1. t-ZrO2 (101) slab in vacuum (P42/nmc, 6 cation layers), indexed on a 3.6 × 3.6 × 5.2 Å cell, with 2 H2O taken up on each face, doped with 1 La for Zr and 1 interstitial H per 45 Å² cell, dopants in the outermost cation layer: r2SCAN+rVV10 (remark: not checked against measurements; includes a lasting rearrangement of the host) ECN_av(La) 7.6, avg. bond length (La) 2.482 Å, average Bader effective charge of La 2.21 e, shortest La–H distance 3.08 Å, mean change in the vectors of bonds distant from the dopant sites 0.01 Å